In experiments on Ni (fcc, Fm-3m), the saturation moment per atom is 0.604 μB (0 K). At the PW91 level, hcp Ni (P63/mmc) (remark: doubtful) shows a net spin moment of 0.6 Bohr magnetons per atom.

According to GGA-PBE, magnesium chromite (No. 36) (+1% axial strain along [001] at fixed cross-section) has a net spin moment of 0.0 Bohr magnetons per atom.